First-principles data

1. rearranged amorphous InGaZnO<sub>4</sub> with OH, then modified by replacing OH with Br (0.9 per nm²), recoil ejection of Br from the surface, momentum imparted along the outward normal to the topmost atom, Br, held to the surface by 1 Br-In bond, 1.16 nm² surface cell at 0 K: r²SCAN molecular dynamics (remark: not checked against measurements; it probably comes clear as an ion, and the cost of making it neutral is counted; a learned potential made the glass) residual outward E<sub>k</sub> of escaped Br (est., E<sub>recoil</sub> = 4.526 eV) 0.22 eV